tetragonal S4Sc5Si (space group I4/m, tetragonal) by r²SCAN => formation energy -1.9 eV/atom
monoclinic Na2SSe3SiZn (space group Pc, monoclinic) by r2SCAN+rVV10 => formation energy -1.0 eV/atom
rhombohedral KLaO2 (space group R-3m, rhombohedral) by r2SCAN+rVV10 => formation energy -2.9 eV/atom
Ca5Pt2 (space group C2/c) by r²SCAN => formation energy -0.7 eV/atom
orthorhombic N8Si6Sr (space group Pmn21, orthorhombic) by r²SCAN => formation energy -1.2 eV/atom
rhombohedral Se2TlY (space group R-3m, rhombohedral) by r²SCAN => formation energy -1.6 eV/atom
tetragonal AsNThZn (space group P4/nmm, tetragonal) by r²SCAN => formation energy -1.3 eV/atom
cubic antiperovskite AsMg3N by r²SCAN => formation energy -0.9 eV/atom
tetragonal barium molybdate by r2SCANh => formation energy -2.7 eV/atom; vs lab value: formation enthalpy = -373.8 kcal/mol (298 K)
chalcopyrite silver aluminium sulfide by HSE => formation energy -0.9 eV/atom
hexagonal germania by LDA => formation energy -1.9 eV/atom; vs lab value: formation enthalpy = -555 kJ/mol (β, trigonal)
triclinic Cr8O32Pb7Pd (space group P1, triclinic) by r²SCAN => formation energy -1.7 eV/atom
rhombohedral AlHf2W3 (space group R-3m, rhombohedral) by r²SCAN => formation energy -0.2 eV/atom
rhombohedral In7P8Tl (space group R3m, rhombohedral) by r2SCAN+rVV10 => formation energy -0.1 eV/atom
rhombohedral InNa2S3SeTl (space group R3m, rhombohedral) by r²SCAN => formation energy -0.9 eV/atom
Li2ScHfN3 (space group R3m) by r2SCANh => formation energy -1.6 eV/atom